## orthorhombic GaAl₂As₃ (No. 44), (010) slab, d_slab = 12.1 Å
DFT (PBEsol) results
ionization potential (IP): 5.2 eV

## rhombohedral PdZnAl₄ (No. 166), zinc-site indium, on 1 of 4 sublattice sites
PET-OMAD-S (machine-learned potential) results
ΔE_sub: 0.7 eV

## monoclinic AgIn (No. 12)
r2SCAN meta-GGA results
ΔEf: 0.0 eV atom⁻¹

## monoclinic SnSiGe₂S₄Se₄ (No. 6)
PBE+D3(BJ) results
remark: doubtful
density of states within about 0.4 eV of the Fermi energy: 0.156 states/eV per atom